First-principles data

bare W(110), reaction ethanedithiol → S* + C2H4* + S* + H* + H* (in which further bonds part too; ethanedithiol = 1,2-ethanedithiol), 1.13 nm² cell; RPBE//r2SCAN+rVV10 (remark: not checked against measurements; other bonds change too); annealed-surface reaction energy, separated reactants to adsorbed products -6.97 eV
surface decomposition of MoOBr* to MoBr* + O* on the Si termination of tetragonal-phase MoSi2(112); r2SCAN+rVV10//rev-vdW-DF2 (remark: this method puts whole depositions too far uphill); reaction energy at infinite separation of the adsorbed species 0.00 eV
reaction RhCp(CO)2* → Rh(CO)2* + (Cp)* on Rh(111); optB88-vdW//rev-vdW-DF2 (remark: this method puts whole depositions too far uphill); reaction energy at infinite separation of the adsorbed species -0.68 eV
clean Ru(0001), reaction Ru(cymene)(chd) → Ru(cymene)* + chd* (Ru(cymene)(chd) = (1,3-cyclohexadiene)(p-cymene)ruthenium) at a full inhibitor layer of (dimethylamino)trimethylsilane (bound by SiMe3(NMe2) → SiC5H14N* + ½ H2; 1.9 per nm²), less one molecule per cell,, cell footprint 1.57 nm²; optB88-vdW//r2SCAN+rVV10 (remark: not checked against measurements); reaction energy before product desorption, relative to the separated reactants -1.64 eV
the reaction CH3OH* → CH3* + OH* on Si-terminated PtSi(011) (axes b < a < c); rev-vdW-DF2 (remark: not checked against measurements); reaction energy at infinite separation of the adsorbed species -2.40 eV
reaction Ni(tmeda)(CH3)Cl* + H* → Ni(tmeda)Cl* + CH4* on Al/Ni-terminated NiAl(110), tmeda: tetramethylethylenediamine; RPBE//rev-vdW-DF2 (remark: this method puts whole depositions too far uphill; a bond is so stretched that an adsorbate may be little more than its pieces); reaction energy at infinite separation of the adsorbed species -1.38 eV
hydroxylated α-Al2O3(0001), with 15.3 bridging OH per nm², reaction O-H* + O-WCl4* → (O)2WCl3* + HCl (later ligand exchange; following O-H* + WCl5 → O-WCl4* + HCl; the grafted W is bonded to one O of the surface), 1.37 nm² cell; HSE06-D3(BJ)//r2SCAN+rVV10 (remark: not checked against measurements); reaction energy with products at infinite separation 0.65 eV; overall reaction energy to separated products, best site found 0.49 eV; reaction energy to the adsorbed products, before desorption 0.17 eV; desorption energy E_des (gaseous product) 0.48 eV
CHCHCHCCH* → CHCHCHC* + CH* on Co/Si-terminated CoSi(100); RPBE//rev-vdW-DF2 (remark: not checked against measurements); reaction energy at infinite separation of the adsorbed species -0.05 eV
Al–Cl scission step Al(C5H7O2)Cl* → Al(C5H7O2)* + Cl* (C5H7O2 = acetylacetonate) on Al/Ir-terminated IrAl(110), acac: acetylacetonate; rev-vdW-DF2 (remark: this method puts whole depositions too far uphill); reaction energy at infinite separation of the adsorbed species 0.53 eV
elementary step Mo(NH2)(HF)* → Mo(NH2)* + HF* on the Mo/N termination of β-Mo2N(001); optB88-vdW//rev-vdW-DF2 (remark: this method puts whole depositions too far uphill); reaction energy at infinite separation of the adsorbed species 0.12 eV
CH3CH(CH2)CH3 ligand transfer from adsorbed Ti(CH3CH(CH2)CH3)I3 to the Al-terminated γ-TiAl(110) surface to leave adsorbed TiI3; RPBE//rev-vdW-DF2 (remark: this method puts whole depositions too far uphill); reaction energy at infinite separation of the adsorbed species -0.33 eV
reaction Ta(N(CH3)2)2(NH2)* + H* → Ta(N(CH3)2)(NH2)* + HN(CH3)2* on N-terminated ε-TaN(10-11); r2SCAN+rVV10//rev-vdW-DF2 (remark: this method puts whole depositions too far uphill); reaction energy at infinite separation of the adsorbed species 0.60 eV
SiBr2I* → SiBr2* + I* on C49 TiSi2(021) (Si-terminated, a < c < b setting); RPBE//rev-vdW-DF2 (remark: not checked against measurements; the surface itself rearranges; a bond is so stretched that an adsorbate may be little more than its pieces); reaction energy at infinite separation of the adsorbed species -1.01 eV
mono-Cl-terminated Si(111), one Cl per top-layer Si, etch step H(g) → H (on the site's own Si), with the surface's Si-Si (the named bond) parted (the first reaction of H• near the Si-Si back bond of (*Si)2SiCl2; once the site has reacted with 1 Cl2), simulation cell with a 1.15 nm² cross-section parallel to the surface; HSE06-D3(BJ)//r2SCAN+rVV10 (remark: not checked against measurements; an adsorbed atom starts beneath the surface; includes the strain of a crowded layer; its electronic state is in doubt; the path was followed in a higher electronic state); energy of the product relative to the separated reactants -2.18 eV
the reaction CH3C(O)CHC(CH2)O* → CH3C(O)CHCCH2* + O* on Al/Sc-terminated Al3Sc(111); r2SCAN+rVV10//rev-vdW-DF2 (remark: not checked against measurements); reaction energy at infinite separation of the adsorbed species -1.49 eV
clean Mo(110), reaction Mo(C6H6)2 → C12H11Mo* + H* (by C-H scission) at a full inhibitor layer of (dimethylamino)trimethylsilane (bound by SiMe3(NMe2) → SiC5H14N* + ½ H2; 2.0 per nm²), cell footprint 1.54 nm²; rev-vdW-DF2//r2SCAN+rVV10 (remark: not checked against measurements; a structure isn't fully relaxed; the inhibitors move aside, over an unknown barrier); reaction energy before product desorption, relative to the separated reactants -0.55 eV